Simulation summary

We ran r²SCAN on HSE06 geometries on an O-site vacancy neighboring an O-site vacancy in quartz (SiO2) (P3221) (charge -1, spin 1/2, about C2 symmetry, nucleus: O with 2 Si at 1.61 to 1.67 Å, 3.61 Å from the atom with the most spin, mean of 2 alike) and found that its quadrupole coupling eQVzz/h of ¹⁷O is -5.51 MHz and its net spin on the atom (in its Voronoi cell) is 0.004 electrons.
We ran r²SCAN on P on Y's site in rhombohedral YOF (R-3m) and found that its distance from the P atom to its nearest neighbour, O (charge +2) is 1.53 Å, its displacement of the P atom from the lattice site (charge +2) is 0.86 Å, its distance from the P atom to its nearest neighbour, O (charge 0) is 1.66 Å and its displacement of the P atom from the lattice site (charge 0) is 0.57 Å.
We ran CCSD(T)//ωB97X-D3(BJ) on the gas-phase dissociative ionization e⁻ + SiH3(SMe) → SiH3⁺ + SMe + 2 e⁻ (remark: not checked against measurements) and found that its thermochemical threshold energy at 0 K is 11.65 eV.
When the reaction AlH3(N(CH3)3)* → AlH3* + N(CH3)3* on Ir(111) precovered with 11.6 F per nm² (slab area 1.03 × 10⁻¹⁴ cm² per cell) is calculated with harmonic transition-state theory on optB88-vdW//rev-vdW-DF2 (remark: the same calculation in rev-vdW-DF2 missed its lab check on clean surfaces' barriers; only an estimate, as no saddle converged; may be too fast, as any rise to the separated fragments isn't counted), the log10 of the reaction probability per collision from the gas (300 °C, if the layer doesn't block it) is 0.0.
When the reaction H2O(g) → O(surface) + H2(g) on O adsorbed on clean diamond C(100)-2×1 with unbuckled dimers, 15.8 atoms/nm² (periodic surface cell, 1.01 nm² in area) is calculated with r²SCAN+rVV10 (remark: this method missed its lab check on metals; a rebuilt layer, which a real surface needn't reach; r2SCAN+rVV10's magnetism here may be an artefact), the mean reaction energy (from zero up to this coverage) is -0.53 eV.
We ran ωB97M-V/SMD//B3LYP-D4 on the aqueous cleavage of the Si-N bond of Si(NH2)3-N(SiH3)2 (a cluster model of silicon nitride) by HF with H3PO4 (3 further explicit waters, etchant at 1 mol/L, its parts already together, associative path) (remark: this method missed its lab check; probably overstates the barrier, as another protonated group would leave first; ωB97M-V's Si-N barriers are far below those from measured etch rates) and found that its Gibbs energy barrier at 25 °C (largest rise from the reactants or any minimum reached first, even off the path) is 121.3 kJ/mol and its log10 of the Eyring rate per bond in s⁻¹ (25 °C, 1 mol/L of preassociated etchant) is -8.5.
When an O vacancy plus 2 extra H atoms near the interface between (001)-oriented bixbyite In2O3 and an amorphous Al2O3 overlayer (in bixbyite In2O3, 0.0 Å from interface 1) is calculated with r²SCAN (remark: one site in one model; not checked against measurements), the binding energy (positive if bound) relative to 2 separate atoms of interstitial H 7.3 Å into the bixbyite In2O3 (Fermi level at mid-gap of bixbyite In2O3) is -0.89 eV and the binding energy (positive if bound) relative to 2 separate atoms of interstitial H 7.3 Å into the bixbyite In2O3 (Fermi level at the CBM of bixbyite In2O3) is 0.40 eV.
When gaseous SiH2(PH3) (name: dihydrido(phosphine)silicon) is calculated with PBE0-D3(BJ)//ωB97X-D3(BJ) (remark: not checked against measurements), the vertical ionization energy is 7.97 eV, the adiabatic ionization energy is 7.34 eV, the adiabatic electron affinity is 0.21 eV and the anion vertical detachment energy is 0.97 eV.
When an O atom (bonded to 2 In and 2 Zn; 3.05 Å from the defect) at an O vacancy (charge +2; the missing O was bonded to 1 In and 3 Zn; nearest metals Zn at 1.9 Å, In at 2.6 Å, Zn at 2.7 Å, Zn at 2.7 Å and Zn at 3.1 Å) in indium zinc oxide (amorphous, 1 In per 3 Zn) is calculated with r²SCAN (remark: such values missed their lab check; a learned potential made the glass), the quadrupole coupling C_Q of ¹⁷O is -2.03 MHz and the field-gradient asymmetry η is 0.62.
When an H atom (neighbours Zn at 1.80 Å (which has 3 O), In at 1.80 Å (3 O); nearest O at 2.85 and 2.96 Å) at an O vacancy holding two H (charge +2; as one H on metal and a hydroxyl; the missing O was bonded to 1 In, 1 Ga and 2 Zn; nearest metals In at 2.0 Å, Zn at 2.2 Å, Zn at 2.4 Å, Ga at 2.6 Å and Zn at 3.5 Å) in a-InGaZnO (In:Ga:Zn = 1:1:2) is calculated with HSE06 on r²SCAN geometries (remark: such values missed their lab check, which had only other elements; a learned potential made the glass; includes a lasting rearrangement of the glass), the quadrupole coupling C_Q of ²H is 0.054 MHz and the field-gradient asymmetry η is 0.49.
When the gas-phase abstraction Ru(PhEt)(chd) + CH3 → Ru(cyclo[C(CH2CH2)CHCHCHCHCH])(chd) + CH4 (PhEt: ethylbenzene, chd: 1,3-cyclohexadiene) is calculated with PBE0-D3(BJ)//ωB97X-D3(BJ) (remark: the same calculation in ωB97M-V missed its lab check on transition metals' reaction enthalpies), the reaction enthalpy at 298 K is -18.2 kJ/mol.
When gaseous nBuSH (name: 1-butanethiol) is calculated with r²SCAN-D4//ωB97X-D3(BJ) (remark: this method's mean absolute error is over its lab check's limit), the vertical ionization energy is 8.87 eV.
We ran r²SCAN+rVV10 on an inhibitor layer of trichloro(propyl)silane (bound by Si(nPr)Cl3 → SiC3H7Cl2* + Cl*) on clean TiN(100) surface (1.78 nm² of surface per supercell) (remark: this method missed its lab check on layers' densities and losses; its electronic state is in doubt) and found that its reaction energy per added molecule (from 0 to 0.6 per nm²) is -2.56 eV, its reaction energy per added molecule (from 0.6 to 1.1 per nm²) is -2.43 eV, its reaction energy per added molecule (from 1.1 to 1.7 per nm²) is -2.21 eV and its reaction energy per added molecule (from 1.7 to 2.2 per nm²) is -1.52 eV.
We ran LAK on r²SCAN geometries on a Ga atom (bonded to 4 O; 2.39 Å from the defect) at interstitial H (charge -1; as a hydroxyl; nearest metals Ga at 2.4 Å, In at 2.4 Å, Ga at 2.6 Å, Ga at 2.7 Å and Ga at 3.3 Å) in a-InGaZnO (In:Ga:Zn = 1:4:1) (remark: such values missed their lab check; a learned potential made the glass; metals trap two of the electrons, and in HSE06 such forms are almost never as stable as charge +1; includes a lasting rearrangement of the glass) and found that its quadrupole coupling C_Q of ⁷¹Ga is -16.0 MHz.
When a Mo-on-Si substitution in 3C-SiC (F-43m) (charge state 0, 2 unpaired spins, defect concentration 1e20 cm⁻³) is calculated with HSE06 (partly with r²SCAN force constants) + T-matrix and Boltzmann transport (remark: the same calculation in r2SCAN missed its lab check; leaves out scattering by the defect's spin or reorientation; may not be converged in the phonon mesh; from a small supercell, whose images affect the defect strongly), the lattice thermal conductivity at 300 K (free paths limited by boundaries to 20 nm) is 31.6 W/(m K), the lattice thermal conductivity at 300 K (free paths limited by boundaries to 100 nm) is 71.0 W/(m K) and the lattice thermal conductivity at 300 K (free paths limited by boundaries to 1000 nm) is 115 W/(m K).
When (cyclopentadienyl)tris(dimethylamido)hafnium adsorbed on a full inhibitor layer of pyrrole (bound by pyrrole → C4H4N* + ½ H2; 4.0 per nm²) on clean Cu(111) surface (1.48 nm² of surface per supercell) is calculated with transition-state theory on r²SCAN+rVV10 (remark: not checked against measurements; with estimated vibrations), the Arrhenius activation energy of molecular desorption (250 °C) is 0.81 eV, the log10 of the prefactor of molecular desorption in s⁻¹ (250 °C) is 19.1, the log10 of the rate constant of molecular desorption in s⁻¹ (150 °C) is 9.5, the log10 of the rate constant of molecular desorption in s⁻¹ (250 °C) is 11.3 and the log10 of the rate constant of molecular desorption in s⁻¹ (350 °C) is 12.6.
We ran HSE06 on r²SCAN geometries on an O atom (bonded to 2 Ga and 2 Zn; 2.82 Å from the defect) at an O vacancy (charge +2; the missing O was bonded to 1 In and 2 Ga; nearest metals In at 2.0 Å, Ga at 2.6 Å, Ga at 2.7 Å, Zn at 3.1 Å and Zn at 3.3 Å) in a-InGaZnO (In:Ga:Zn = 2:1:1) (remark: such values missed their lab check; a learned potential made the glass; the sign means little, as η is near 1) and found that its quadrupole coupling C_Q of ¹⁷O is 3.28 MHz.
When fluorine substituting for oxygen in amorphous InGaZnO4 (O site, first coordination shell in the undefected structure: 2 Ga (1.89, 1.89 Å) + 1 In (2.20 Å)) is calculated with DD-PBE0 (remark: a learned potential made the glass; not checked against measurements; one site in one model), the transition level below conduction band (+1/-1) is -0.28 eV.
We ran DD-r²SCAN on a Hf-on-Y substitution in bixbyite Y2O3 (lowest-energy structure taken separately for each charge) (remark: its two charges lie on unlike sites or axes; not checked against measurements) and found that its transition level above valence band (0/-1) is 6.37 eV, its pressure coefficient of the transition level's height above the valence band (0/-1) is 26 meV/GPa and its pressure coefficient of the transition level's depth below the conduction band (0/-1) is 3 meV/GPa.
When the embedded four-layer slab with hexagonal stacking on (111) in BeSe (F-43m) (both faces combined, in a supercell with a 57 Å repeat) is calculated with HSE06 on r²SCAN geometries (remark: not checked against measurements), the theoretical band gap without the fault is 3.487 eV.
When BH3(ads) on Cl-precovered Mo(110) with an Cl areal density of 5.3 × 10^14 cm⁻² (slab area 1.12 × 10⁻¹⁴ cm² per cell) is calculated with rev-vdW-DF2, the shortest bond from adsorbate B to surface Mo is 2.31 Å, the shortest bond from adsorbate H to surface Mo is 1.97 Å and the longest B-H bond length within the adsorbate is 1.29 Å.
We ran RPBE on AlB2-type NbB2 and found that its lattice constant a is 3.1237 Å and its lattice constant c is 3.342 Å. Experimentally, NbB2 (P6/mmm) has a = 3.1, c = 3.264 Å (C32, Nb-rich).
We ran PBEsol ΔSCF on r²SCAN+rVV10 geometries on a surface Rh atom (bonded to 9 Rh, and to Si of the adsorbate; 0.1 Å above the adsorbate-free surface's top heavy atom) beside reacted SiH3 (split into SiH (on Rh) and 2 × H (on Rh)) on clean Rh(111) surface (areal coverage of 1.01 per square nanometer) (remark: its lab check passed, but had no case like this; other products may be lower) and found that its core-level Rh 3d5/2 binding energy (from the Fermi level, calibrated to one measured line) is 306.93 eV and its core-level Rh 3d5/2 binding-energy shift (relative to the substrate's own line) is -0.28 eV.
When gaseous PI2⁻ (singlet, anion of: phosphorus diiodide) is calculated with ωB97X-D3(BJ), the zero-point energy is 0.046 eV.
We ran HSE06 ΔSCF on r²SCAN geometries on interstitial Ge in diamond-cubic Ge (Fd-3m) (at the measured lattice, charge +2, atom: Ge with 10 Ge at 2.60 to 2.91 Å, part of the defect) (remark: such values missed their lab check; one k-point can split like atoms by about 0.3 eV) and found that its core-level Ge 2p binding-energy shift (relative to the perfect crystal) is 1.43 eV.
We ran detailed balance with unit sticking on rev-vdW-DF2 on atomic Cl adsorbed on Ni-terminated δ-Ni2Si(100) (axes b < a < c) (remark: this method missed its lab check on binding energies) and found that its log10 of the desorption rate constant in s⁻¹ (200 °C) is -23.2, its log10 of the desorption rate constant in s⁻¹ (300 °C) is -16.6 and its log10 of the desorption rate constant in s⁻¹ (400 °C) is -12.0.
When gaseous BClI (name: chloroiodoboron) is calculated with ωB97X-D3(BJ), the B-Cl distance is 1.714 Å, the B-I distance is 2.094 Å and the Cl-B-I angle is 126 degrees.
When (Zn, Ta)-codoped GaN in the rocksalt structure (16.7% and 8.33% of cation sites, respectively) (zero external stress, random alloy modelled by one Ga36Zn8Ta4N48 SQS) is calculated with r²SCAN+rVV10, the effective coordination number of N is 5.7 and the mean bond length of N is 2.117 Å.
We ran r²SCAN + T-matrix and Boltzmann transport on a N-on-O substitution in wurtzite BeO (P63mc) ([defect] = 1×10²⁰ cm⁻³, q = -1, ignoring scattering from mobile carriers) (remark: this method missed its lab check on dopants that give free carriers; the change in the bonds probably reaches beyond the atoms calculated) and found that its mean phonon-defect scattering rate from the mass change alone (3 THz) is 0.0023 ns⁻¹, its mean phonon-defect scattering rate from the mass change alone (4 THz) is 0.0073 ns⁻¹, its mean phonon-defect scattering rate from the mass change alone (6 THz) is 0.039 ns⁻¹, its mean phonon-defect scattering rate from the mass change alone (8 THz) is 0.14 ns⁻¹, its mean phonon-defect scattering rate from the mass change alone (12 THz) is 1.2 ns⁻¹ and its mean phonon-defect scattering rate from the mass change alone (16 THz) is 1.8 ns⁻¹.
When an As-site vacancy neighboring an In-site vacancy in CuAu-I ordered InGaAs2 (P-4m2) (0 charge state, (001) monolayer superlattice of In and Ga planes approximating the largely random alloy) is calculated with r²SCAN, the Bader charge of In (mean over 2 atoms 4.2 Å from the defect's centre) is 0.68 e, the Bader charge of In (one atom 5.0 Å from the defect's centre) is 0.69 e, the Bader charge of As (mean over 2 atoms 5.1 Å from the defect's centre) is -0.70 e, the Bader charge of Ga (mean over 2 atoms 5.2 Å from the defect's centre) is 0.65 e and the Bader charge of As (one atom 5.2 Å from the defect's centre) is -0.69 e.
We ran GGA-PBEsol on titanium-doped ZrO2 in the polar Pca2_1 phase, Ti on 6.25% of cation sites (single-domain (111) epitaxial film at 0% in-plane biaxial strain, single Zr30Ti2O64 SQS, 1 ∥ long axis, 3 ∥ polarization defined relative to the fluorite phase) (remark: not checked against measurements) and found that its elastic constant C11 is 318 GPa, its elastic constant C22 is 359 GPa, its elastic constant C33 is 351 GPa, its elastic constant C23 is 112 GPa, its elastic constant C13 is 87 GPa and its elastic constant C12 is 118 GPa.
We ran r²SCAN+rVV10 on AlN (wurtzite), La content 16.7% of cation sites ((0001) film, -1% epitaxial strain, one Al40La8N48 SQS supercell) (remark: this method missed its lab check) and found that its electromechanical coupling kt² is 2.7 %.